formula	symmetry	system	theory	remark	result	measured
PdRh₂Zr	P4/mmm, No. 123	-	HSE06	-	bulk modulus 219 GPa	-
ZnRb₂GeSe₄	I-42m, No. 121	(100)-plane biaxial strain: -1%	PBEsol	-	volume 27.0 Å³ per atom	-
Pd4InGaAl4	C2/m	-3% uniaxial strain along [001]	CHGNet 0.3.0 (machine-learned potential)	-	energy relative to the unstrained cell 0.969 meV/atom; uniaxial stress, positive in tension -0.456 GPa	-
B₄PAs₂Sb	Pmm2, No. 25	(100)-plane biaxial strain: +0.5%	SCAN+rVV10	-	energy relative to the unstrained cell 0.756 meV/atom; mean in-plane stress, positive in tension 1.778 GPa	-
ScBaSiF	P4/nmm, No. 129	-	HSE06	-	lowest optical phonon at the zone centre (negative if imaginary) 61.35 cm⁻¹	-
ordered Zr₀.₅Ti₀.₅N	R-3m, No. 166	-	HSE06	doubtful: it includes the strain energy of another functional's geometry	formation energy -1.79 eV per atom	-
ordered Mg₀.₂Cd₀.₈Te	I-4m2, No. 119	-	HSE06	-	lowest optical phonon at the zone centre (negative if imaginary) 30.77 cm⁻¹	-
HfZr3C	Pm-3m	-	PBEsol	-	density of states within about 0.2 eV of the Fermi level 1.113 states/eV per atom; shear modulus (Hill average) 63.67 GPa; Young's modulus (Hill average) 165.6 GPa; elastic constant C11 225.5 GPa; elastic constant C12 94.61 GPa; elastic constant C44 62.50 GPa	-
HfTiNi4	F-43m	-	PBEsol	-	density of states within about 0.4 eV of the Fermi level 1.130 states/eV per atom; shear modulus (Hill average) 83.38 GPa; Young's modulus (Hill average) 219.8 GPa; elastic constant C11 309.9 GPa; elastic constant C12 147.0 GPa; elastic constant C44 84.67 GPa	-
PdP2O6	Pmna	-1.5% uniaxial strain along [100]	r2SCAN	-	energy relative to the unstrained cell 1.111 meV/atom; uniaxial stress, positive in tension -1.712 GPa	-
L12 Ni₃Mn	-	+2% [110] uniaxial strain, lateral dimensions fixed	LDA (VWN)	-	density of states within about 0.2 eV of the Fermi level 1.278 states/eV per atom; mean Fermi velocity 2.183 10⁵ m/s; spin polarisation near the Fermi level 12.72 %; largest spin moment on one atom 3.017 μB	unstrained Ni3Mn (Pm-3m): ordered moment = 3.15 μB (for Mn, atomically ordered alloy, approximate value)
Cu₂Ni	C2/m, No. 12	-	r2SCAN+rVV10	-	density of states within about 0.2 eV of the Fermi level 0.683 states/eV per atom	-